Compound; Case; Functional; Remark; Result
vacant O site in amorphous Ga–Sn–Zn oxide (Ga:Sn:Zn = 1:2:4); 12 sampled sites that can trap electrons, Fermi level at the conduction band minimum; HISS; "a learned potential made the glass; not checked against measurements"; "percentage of sites whose stable charge state is 0 75 %; percentage of sites whose stable charge state is +2 25 %"
acid hydrolysis of the Si–O bond in the SiO2 cluster model Si(OH)3-OSi(OSiH3)3 by aqueous H3O⁺; 3 further explicit waters, etchant at 1 mol/L, associative path; PBE0-D3(BJ)/SMD//B3LYP-D4; "this method missed its lab check; probably too high, as the hydronium must stay beside the bond"; "G(reactant complex) − G(separated reactants) at 25 °C 23.7 kJ/mol; ΔG‡(TS1) vs. separated reactants (Si–O formation + H transfer, 25 °C) 88.3 kJ/mol; ΔG(INT) vs. separated reactants (adduct, 25 °C) 86.8 kJ/mol; Gibbs free energy ΔG at 25 °C of the second transition state, in which the Si–O bond breaks and H is transferred, referenced to infinitely separated reactants 87.8 kJ/mol; free energy of the product complex with respect to the isolated reactants at 25 °C 47.7 kJ/mol"
reaction Ir(acac)(CO)2* → Ir(CH3C(O)CC(CH3)O)(CO)2* + H* on Ir(211) precovered with 2.2 B per nm²; 1.82 nm² cell, acac: acetylacetonate; rev-vdW-DF2; "this method missed its lab check on clean surfaces' barriers; it binds differently on the clean surface"; difference in gas-referenced transition-state energy between the covered and clean surfaces (covered − clean) 0.78 eV
hydroxylated α-Al2O3(0001) surface with 15.3 bridging OH groups per nm²; "band of the O-H stretch of hydrogen-bonded OH bonded to two Al (the lower in wavenumber of 2 such; one mode per cell) at the reacting site after the step O-H* + MoOCl4 → O-MoOCl3* + HCl, 1.4 nm² cell"; DFT-PBEsol; "not checked against measurements; the product may have lower forms"; out-of-plane IR intensity per cell 94 km/mol
clean (111) surface of aluminum; "surface Al atom (bonded to 6 Al, and to C of the adsorbate; 0.6 Å above the adsorbate-free surface's top heavy atom) beside the adsorbed product of the step AlMe2(OiPr) → AlMe(OiPr)* + Me*, coverage 0.91 per nm²"; r2SCAN+rVV10; the product may have lower forms; "minimum Al–Al bond length 2.84 Å; largest bond length d(Al–Al) 2.91 Å; surface–adsorbate Al–C bond length 2.01 Å"
LaCl3 (10-10); ligand transfer Cl* + Hhfac → hfac* + HCl, which hands hfac to a top La atom (originally bonded to 8 Cl), 1.96 nm² cell; HSE06-D3(BJ)//r2SCAN+rVV10; not checked against measurements; "adsorption energy of the unreacted molecule (negative = exothermic) -0.90 eV; energy change of reaction, separated reactants to products after desorption -0.13 eV; reaction energy from the separated reactants to the adsorbed products, before desorption -0.42 eV; energy of the desorbed gaseous product relative to its adsorbed state 0.29 eV"
m-HfO2(001) between two Ti3AlC(001) contacts; "added Si atom (bonded to 4 O at 1.63 to 1.67 Å; 2.9 Å into the monoclinic HfO2(001) from the electrode's outer plane) at Si on Hf's site (2.9 Å into the monoclinic HfO2(001) from the electrode's outer plane) in a stack"; LAK ΔSCF on r2SCAN geometries; "atoms' shifts narrowly missed their lab check; one small model of the interface; the stack's own moments are left out; the oxide's binding energies are probably too high"; Fermi-level-referenced Si 2p binding energy (calibrated with one measured line) 103.81 eV
a-SiO2 with 2.1 OSiMe3/nm² and 2.1 OH/nm²; "C atom (in CO; bonded to O, and to C and Si of the surface) of reacted CO (turned into C2H3O (with CH3 from the slab, on Si)), coverage 0.69 per nm²"; r2SCAN on r2SCAN+rVV10 geometries; "one small patch, and a learned potential made the glass; the surface is metastable, as it has a lower form; other products may be lower; less sure, as electrons probably drifted into a level that the hole pulls down"; "Bader charge on C in the core-hole state, including the charge of the hole -0.25 e; adsorbate Bader electron gain in the core-hole state (overstates charge transfer) 0.87"